First-principles data

At the revPBE level, rock-salt europium(II) oxide shows a bulk modulus K of 88 GPa. Experimentally, it has a bulk modulus of 97 GPa (halite, isothermal).

According to vdW-DF-cx, α-lanthanum has a bulk modulus K of 28 GPa. As measured, it has a bulk modulus of 27.9 GPa (α, dhcp).